DFT results

When Ni1 O4 Pt1 [Cmmm, #65] is calculated with r2SCAN+U, the mean phonon frequency ⟨ω⟩ for Ni atoms is 253 1/cm, the mean phonon frequency ⟨ω⟩ for Pt atoms is 208 1/cm and the mean phonon frequency ⟨ω⟩ for O atoms is 486 1/cm.
We ran r2SCAN meta-GGA on Ag4SiO4 [P42/n] (at 300 K) and found that its 50% quantile of the κL-weighted phonon frequency distribution is 42 1/cm and its 90% quantile of the κL-weighted phonon frequency distribution is 256 1/cm.
When C3 Ca3 Ir1 N3 [P6_3/m, #176] (at 300 K) is calculated with r2SCAN meta-GGA, the phonon frequency below which 50% of the heat is carried for a grain size of 100 nm is 50 1/cm and the phonon frequency below which 90% of the heat is carried for a grain size of 100 nm is 182 1/cm.
We ran DFT (PBEsol) on Al1 Co2 Fe1 [P4/mmm, #123] and found that its EPC constant λ for minority-spin electrons is 0.057 and its electron–phonon transport coupling constant λtr for minority-spin carriers is 0.053.
We ran HSE06 + spin-orbit coupling on InGaAsP [R3m] and found that its intrinsic thermopower at 300 K is -527 uV/K, its intrinsic thermopower at 600 K is -310 uV/K and its intrinsic thermopower at 900 K is -215 uV/K.
We ran r2SCAN meta-GGA on O3-NaScO2 (at 600 K) and found that its a-axis lattice thermal conductivity is 7.0 W m⁻¹ K⁻¹, its lattice thermal conductivity along [010] is 7.0 W m⁻¹ K⁻¹ and its κph ∥ c is 3.3 W m⁻¹ K⁻¹.
We ran r2SCAN + spin-orbit coupling on mobile electrons in lead(IV) sulfide [Pa-3, #205] (remark: The undoped crystal's own electrons and holes change the coefficient by 10 μV/K or more up to 10¹⁸ per cm³ at 600 K and up to 10¹⁹ at 900 K, and the second set's often at heavier doping and lower temperature too. Those values, of which some even have their sign reversed, hang on the gap, and on giving electrons and holes the same relaxation time. r2SCAN usually makes a gap too narrow. HSE06 gives these bands a gap of 1.00 eV) and found that its Seebeck coefficient S at T = 900 K and doping concentration 1e+18 cm⁻³ is 260 uV/K, its Seebeck coefficient S at T = 900 K and doping concentration 1e+19 cm⁻³ is -328 uV/K, its Seebeck coefficient S at T = 900 K and doping concentration 1e+20 cm⁻³ is -384 uV/K and its Seebeck coefficient S at T = 900 K and doping concentration 1e+21 cm⁻³ is -190 uV/K.
We ran r2SCAN+U on B1 Cr3 O6 [Pnma, #62] and found that its specific heat capacity at constant volume cV (T = 298 K) is 0.603 J g⁻¹ K⁻¹.
We ran r2SCAN + spin-orbit coupling on AgMgGaTe3 [Cm] (remark: The undoped crystal's own electrons and holes change the coefficient by 10 μV/K or more up to 10¹⁸ per cm³ at 600 K and up to 10¹⁹ at 900 K, and the second set's often at heavier doping and lower temperature too. Those values, of which some even have their sign reversed, hang on the gap, and on giving electrons and holes the same relaxation time. r2SCAN usually makes a gap too narrow. HSE06 gives these bands a gap of 0.97 eV) and found that its intrinsic thermopower at 300 K is -362 uV/K, its intrinsic thermopower at 600 K is -196 uV/K and its intrinsic thermopower at 900 K is -144 uV/K.
We ran r2SCAN meta-GGA on Cu3 La1 S3 [R-3, #148] and found that its rms thermal displacement of La atoms parallel to c at 298 K is 0.085 Å, its rms displacement of La perpendicular to c at 298 K is 0.085 Å, its rms thermal displacement of Cu atoms parallel to c at 298 K is 0.123 Å, its rms displacement of Cu perpendicular to c at 298 K is 0.126 Å, its rms thermal displacement of S atoms parallel to c at 298 K is 0.094 Å and its rms displacement of S perpendicular to c at 298 K is 0.090 Å.
When Sm3TaO7 [C2221] (at 600 K) is calculated with r2SCAN meta-GGA, the phonon frequency below which 50% of the heat is carried for a grain size of 100 nm is 59 1/cm and the phonon frequency below which 90% of the heat is carried for a grain size of 100 nm is 307 1/cm.
When B1 Ba3 O3 Sb1 [P6_3/mmc, #194] is calculated with r2SCAN and r2SCAN+rVV10, the high-frequency relative permittivity is 5.00, the ε_ionic is 7.60, the index of refraction (n) is 2.24, the birefringence is 0.020, the sub-bandgap reflectance is 0.146 and the electronic contribution to the polarizability is 26.6 Å³ per formula unit.
When Al1 Cr2 Ga1 O6 [R3, #146] is calculated with r2SCAN+U, the specific heat capacity at constant volume cV (T = 298 K) is 0.583 J g⁻¹ K⁻¹.
When Ca2YSbO6 [R-3] is calculated with r2SCAN meta-GGA, the one-dimensional rms displacement of Ca atoms at 0 K is 0.051 Å, the one-dimensional rms displacement of Y atoms at 0 K is 0.034 Å, the one-dimensional rms displacement of Sb atoms at 0 K is 0.028 Å and the one-dimensional rms displacement of O atoms at 0 K is 0.059 Å.
When Pd1 Pt4 S8 [R-3m, #166] (at 300 K) is calculated with r2SCAN meta-GGA (remark: metallic, and in good metals electrons carry most of the heat; the lattice part leaves out scattering by electrons, so may be too high), the a-axis lattice thermal conductivity is 3.3 W m⁻¹ K⁻¹, the lattice thermal conductivity along [010] is 3.3 W m⁻¹ K⁻¹ and the κph ∥ c is 0.70 W m⁻¹ K⁻¹.
When Fe1 Mg2 O6 Te1 [P1, #1] is calculated with r2SCAN+U and HSE06 (remark: signs depend on the cell's orientation), the piezoelectric charge constant (d21) is 1.1 pC/N, the piezoelectric charge constant (d22) is -0.6 pC/N, the piezoelectric charge constant (d23) is -0.3 pC/N, the piezoelectric charge constant (d24) is 0.4 pC/N, the piezoelectric charge constant (d25) is -0.8 pC/N and the piezoelectric charge constant (d26) is 0.8 pC/N.